r2SCAN predicts that the substitutional Ti-P pair (both on Mo sites) in cubic molybdenum (Mo) [Im-3m] (cell with 108 lattice sites, actual separation 3.03 Å, nominal site separation 3.15 Å, 4 mutual host neighbours) has a V_rel(pair) − ΣV_rel(isolated defects) of 0.1 Å^3, a greatest distance moved by a host atom of 0.02 Å, a q_Bader(Ti) of 1.19 e, a d_min(Ti-Mo) of 2.72 Å, an off-centre shift of titanium relative to its lattice site of 0.05 Å and a q_Bader(P) of -1.04 e.